Calculated properties

| Crystal | Space group | System | Theory | Remark | Substitution energy E<sub>sub</sub> [eV] |
|---|---|---|---|---|---|
| MoPt<sub>2</sub>Si<sub>3</sub> (molybdenum platinum silicide) | Pmc2<sub>1</sub> | substitutional palladium on the platinum site (10-fold site), 1 of 8 replaced | DFT-LDA | doubtful: it includes the strain energy of another functional's geometry | 0.20 |
| CaZn<sub>2</sub>GaSi (calcium zinc gallium silicide) | I-4m2 | substitutional cadmium on the gallium site, 1 of 5 replaced | HSE06 hybrid DFT | - | 0.40 |
| FeGa3 | P42/mnm | In substituting for Ga (3-fold site), 1 in 24 | PET-OMat-S (machine-learned potential) | - | 0.54 |
| ZrPd<sub>3</sub>Ge<sub>2</sub> (zirconium palladium germanide) | Pmc2<sub>1</sub> | substitutional bismuth on the germanium site (next to 8 Pd and 1 Zr), 1 of 8 replaced | rMS-RPBEl | doubtful: it includes the strain energy of another functional's geometry | 1.02 |
| Li4MoO5 | P-1 | P substituting for O (site 2 of 5), 1 in 20 | DFT (PBEsol) | - | 6.87 |
| MgCu2O3 | Pmmn | N substituting for O (4-fold site), 1 in 24 | DFT (PBEsol) | - | 3.53 |
| Pt<sub>3</sub>B<sub>2</sub> (platinum boride) | R-3c | substitutional carbon on the boron site, 1 of 16 replaced | HSE06 hybrid DFT | - | 3.38 |
| In<sub>5</sub>AlP<sub>6</sub> (indium aluminum phosphide) | Pmm2 | substitutional germanium on the indium site (site 2 of 3), 1 of 10 replaced | r2SCAN meta-GGA | doubtful | 1.54 |
| chalcopyrite ZnGeP<sub>2</sub> | I-42d | substitutional tin on the germanium site, 1 of 16 replaced | MS1 | doubtful: it includes the strain energy of another functional's geometry | 0.32 |
| Ga2S2Se | I41md | Al substituting for Ga, 1 in 12 | DFT (PBEsol) | - | -0.82 |
| Y<sub>3</sub>ZrO (yttrium zirconium oxide) | R-3m | substitutional hafnium on the zirconium site, 1 of 7 replaced | HSE06 hybrid DFT | doubtful: it includes the strain energy of another functional's geometry | 0.17 |
| Hg3Zn2Te5 | C2 | Ga substituting for Hg (site 2 of 2), 1 in 9 | HSE06 hybrid DFT | doubtful: it includes the strain energy of another functional's geometry | 0.64 |
| HfNbCS | P-6m2 | substitutional tantalum on the niobium site, 1 of 8 replaced | DFT (PBEsol) | - | 0.17 |
| Zn<sub>7</sub>S<sub>4</sub>Se<sub>3</sub> | R3 | substitutional arsenic on the selenium site, 1 of 6 replaced | DFT-LDA | - | 2.24 |
| Mn<sub>3</sub>N<sub>2</sub> (manganese nitride) | I4/mmm | substitutional calcium on the manganese site (5-fold site), 1 of 24 replaced | PET-OMat-S (machine-learned potential) | - | -0.07 |
| Bi2Sb2Te3 | R-3m | As substituting for Bi, 1 in 8 | SCAN | doubtful: it includes the strain energy of another functional's geometry | 0.16 |
| YHfB<sub>4</sub> (yttrium hafnium boride) | P-3m1 | substitutional zirconium on the hafnium site, 1 of 9 replaced | r²SCAN+SOC | doubtful: it includes the strain energy of another functional's geometry | 0.07 |
| γ-Nb4N3 | I4/mmm | Fe substituting for Nb (5-fold site), 1 in 20 | r²SCAN+rVV10 | - | 2.00 |
| ZrNbV<sub>4</sub> intermetallic | F-43m | substitutional hafnium on the zirconium site, 1 of 4 replaced | HSE06 hybrid DFT | doubtful: it includes the strain energy of another functional's geometry | -0.16 |
| Zr<sub>2</sub>V<sub>3</sub>Al intermetallic | R-3m | substitutional tin on the aluminum site, 1 of 4 replaced | r2SCAN meta-GGA | - | -0.13 |
| TiTa<sub>2</sub>AlC<sub>2</sub> (titanium tantalum aluminum carbide) | P6<sub>3</sub>/mmc | substitutional tin on the aluminum site, 1 of 8 replaced | PET-MAD-S 1.6 (machine-learned potential) | - | 0.59 |
| NbTi5C6 | P-3m1 | W substituting for Ti (site 1 of 3), 1 in 20 | HSE06 hybrid DFT | doubtful: it includes the strain energy of another functional's geometry | 1.48 |
| HgZn<sub>3</sub>Te<sub>4</sub> (mercury zinc telluride) | Pmn2<sub>1</sub> | substitutional sulfur on the tellurium site (site 1 of 3), 1 of 16 replaced | r2SCAN meta-GGA | - | -0.33 |
| InAl<sub>2</sub>NAs<sub>2</sub> | Cm | substitutional oxygen on the nitrogen site, 1 of 6 replaced | HSE06 hybrid DFT | - | -2.78 |